Crystal & Symmetry & Functional & Remark & Highest phonon wavenumber at q = 0 (without LO–TO splitting) [cm-1] \\
\hline
Ca$_5$Bi$_3$F & I4/mcm & r²SCAN+rVV10 & without LO-TO splitting & 295 \\
CsSnI$_3$ & P4/mbm & r²SCAN+rVV10 & without LO-TO splitting & 116 \\